DFT results

harmonic transition-state theory on rev-vdW-DF2 predicts that the reaction Al(C₂H₅)₃F* + RuF₄* → Al(C₂H₅)₂F* + Ru(C₂H₅)F₄* on the Al/Ru-terminated RuAl(110) surface (remark: this method missed its lab check on barriers; the barrier may be far too high, as the path may not begin at the reactant's lowest pose; the path's real top is probably higher; only an estimate, as no saddle converged; further bonds break past the saddle) has a log10 of the backward rate constant in s⁻¹ (300 °C, per site at unit coverages) of -5.0.
optB88-vdW on rev-vdW-DF2 geometries gives an ordered monolayer of the carboxylic acid C13H10O2 (R-COOH → RCOO* + ½ H2, R = biphenyl-4-yl) on Ag(111) (clean surface) (3.97 molecules per nm², 2 per cell) (remark: not checked against measurements) a reaction energy per molecule (from the uncoated surface and the gas, negative if favourable) of -1.25 eV.
r²SCAN predicts that a Ga atom (bonded to 4 O; 2.67 Å from the defect) at an O vacancy holding one H (charge +1; as H on metal; the missing O was bonded to 1 Ga and 3 Zn; nearest metals Zn at 1.8 Å, Zn at 1.8 Å, Zn at 2.2 Å, Ga at 2.7 Å and Zn at 3.3 Å) in amorphous In-Ga-Zn-O (In:Ga:Zn = 1:1:2) (remark: not checked against measurements; a learned potential made the glass; without the cell's charged background, about 0.2 eV higher per unit of positive charge; with the core hole its sign may differ) has an initial-state Ga 1s binding-energy shift (relative to its element's mean in the defect-free film) of 0.39 eV and an initial-state Ga 1s binding-energy shift (relative to the same atom without the defect) of 0.55 eV.
HSE06+D3(BJ)//r²SCAN+rVV10 predicts that a 2-atom Pd cluster on α-cristobalite SiO2(101) with 4.9 F per nm² (lowest form found, unreacted with the surface) (remark: the same calculation in r2SCAN+rVV10 missed its lab check) has a binding energy per atom against free atoms (positive if bound) of 0.79 eV.
ωB97X-D3(BJ) gives the prereaction complex for gas-phase formation of MoH(C₆H₆)Cl(CO)₂ from Mo(C₆H₆)(CO)₂ and HCl by oxidative addition (OA) (singlet) an entropy at 298 K and 1 bar relative to the separated reactants of -129.0 J/(mol K) and a total Hirshfeld charge on the first reactant's atoms of -0.18 e.
rev-vdW-DF2 predicts that the band of the bend of CH bonded to two C and Ru (mixed with the wag of CH2 bonded to two C; the 2nd highest in wavenumber of 7 such; one mode per cell) at the reacting site after the step Ru(chd)(CO)3 → Ru(chd)(CO)2* + CO (chd = 1,3-cyclohexadiene) on β-Si3N4(0001) with 6.0 NH2 and 6.0 NH per nm² (1.5 nm² cell) (remark: not checked against measurements; the product may have lower forms) has an infrared intensity (per cell, field normal to the surface) of 0.0 km/mol.
HSE06 predicts that Ge_Al-Zn_Al in wurtzite AlN (charge -1, spin 1/2, about C1 symmetry, nucleus: Ge with 4 N at 1.90 to 2.00 Å, part of the defect and with the most spin) (remark: this charge is never the stable one; the isotropic part lacks core polarization) has a principal ⁷³Ge hyperfine value (smallest in size) of -507 MHz, a principal ⁷³Ge hyperfine value (middle in size) of -507 MHz and a principal ⁷³Ge hyperfine value (largest in size) of -535 MHz.
r²SCAN+rVV10 with PBEsol's Born charges and ε∞ predicts that a (111) superlattice composed of the perovskites SrZrO₃ and BaZrO₃ (2 and 2 cation planes in turn, stress-free, space group P-1, pseudocubic axes a ≤ b ≤ c, single domain at 0 K and fixed strain) (remark: not checked against measurements) has a permittivity between fields of ±1 MV/cm (normal to the layers) of 62.0, a polarization induced by 1 MV/cm (normal to the layers) of 5.40 μC/cm² and an energy density stored at 1 MV/cm (normal to the layers) of 2.74 J/cm³.
PBEsol on rescaled RPBE geometries predicts that P trapped at a vacancy in Ni (space group Fm-3m) (ferromagnetic) (remark: not checked against measurements) has a log10 of the vacancies per host atom needed to trap half of the P (100 °C) of -58.1, a log10 of the vacancies per host atom needed to trap half of the P (400 °C) of -32.8 and a log10 of the vacancies per host atom needed to trap half of the P (800 °C) of -21.0.
rev-vdW-DF2 gives the reaction SiHI3* → SiI3* + H* on Si-terminated HfSi(210) (axes b < c < a) (remark: this method missed its lab check; it probably has a faster way to split; only an estimate, as no saddle converged; further bonds break past the saddle) an energy of the transition state relative to the gas-phase reactant of -1.64 eV.
PBEsol predicts that diffusion of Ti along the fcc Ir Σ5 (310)[001] symmetric tilt GB (remark: the same calculation in r2SCAN missed its lab check) has a migration barrier of the pair of substitutional Ti and a vacancy on Ir sites (along [001]) of 1.68 eV, a migration barrier of the pair of substitutional Ti and a vacancy on Ir sites (along [1-30]) of 2.05 eV and a migration barrier of the Ti interstitial or interstitialcy (along [001]) of 0.98 eV.
HSE06 on r²SCAN geometries gives an O atom (bonded to 3 Ga and 1 Zn; 3.79 Å from the defect) at interstitial H (charge -1; as H on metal; nearest metals Ga at 1.7 Å, Ga at 1.8 Å, Zn at 2.7 Å, Zn at 3.0 Å and Ga at 3.1 Å) in amorphous gallium zinc oxide with an atomic Ga:Zn ratio of 2:1 (remark: such values missed their lab check; a learned potential made the glass; usually not the lowest form at this charge; the sign means little, as η is near 1) a quadrupole coupling C_Q of ¹⁷O of 4.04 MHz.
optB88-vdW//rev-vdW-DF2 gives the reaction Rh(acac)(CO)2* + H* → Rh(CO)2* + Hacac* on Rh(100) (Hacac: acetylacetone (enol), acac: acetylacetonate) (remark: this method puts whole depositions too far uphill) a reaction energy (each species adsorbed separately) of 0.13 eV.
ωB97M-V/SMD//B3LYP-D4 gives Ge-Ge bond cleavage in GeH₂(GeH₃)-GeH₃ (a cluster model of germanium) by HF₂⁻ in aqueous solution (4 further explicit waters, etchant at 1 mol/L, direct path with no adduct) (remark: this method missed its lab check; no saddle was found, so a constrained structure stands in for it) an electronic energy of the first transition state relative to the separated reactants (Ge-F forms and Ge-Ge breaks) of 102.6 kJ/mol.
r²SCAN gives an O atom (bonded to 3 Ga and 1 Zn; 3.50 Å from the defect) at interstitial H (charge +1; as a hydroxyl; nearest metals Ga at 2.4 Å, Ga at 2.4 Å, Ga at 2.6 Å, Zn at 2.7 Å and Zn at 3.1 Å) in amorphous Ga-Zn oxide (Ga:Zn = 5:1) (remark: such values missed their lab check; a learned potential made the glass) a quadrupole coupling C_Q of ¹⁷O of 3.97 MHz and a field-gradient asymmetry η of 0.45.
r²SCAN predicts that Y on Hf's site next to a vacancy of O in HfO2 (space group Pca21) (in its lowest form at each charge) (remark: the supercell may bias an open shell's anisotropy; not checked against measurements) has a lowest principal value of the elastic dipole (positive if it expands the crystal) (charge 0) of 4.5 eV, a middle principal value of the elastic dipole (positive if it expands the crystal) (charge 0) of 5.3 eV and a highest principal value of the elastic dipole (positive if it expands the crystal) (charge 0) of 8.1 eV.